Simulation summary

| formula | system | theory | remark | theoretical dopant-induced band-gap change ΔE_g between host-derived band edges [eV] |
|---|---|---|---|---|
| ZnTe (F-43m) with Sb replacing 3.12% of the Te atoms (5.6×10²⁰ cm⁻³) | neutral dopant repeated periodically, cell clamped at the dopant-free r2SCAN+rVV10 lattice, SO coupling ignored | TASK on r²SCAN geometries | the same calculation in HSE06 missed its lab check | -0.114 |